Crystal	Space group	System	Functional	Remark	Result
orthorhombic TiGeO4	Cmmm	-	r²SCAN	without LO-TO splitting	highest phonon wavenumber at q = 0 (without LO–TO splitting) 826 cm⁻¹
double perovskite Ba2LuSbO6	-	gap: HSE06, wavelength: 266, thickness: 500	PBE with spin-orbit coupling, by independent particles and with the shift to HSE06's gap, where absorption reaches 1 per μm	-	photon energy at which the absorption coefficient reaches 1 μm⁻¹ with spin-orbit coupling 5.60 eV
Sc7P3	P63mc	-	r²SCAN	-	ΔEf -1.1 eV atom⁻¹
tetragonal GdCo4B4	P42/n	-	a learned potential, at 300 K with vibrations, on a structure that the potential relaxed and DFT didn't	-	V(300 K) from an ML potential including phonons 10.27 Å^3/atom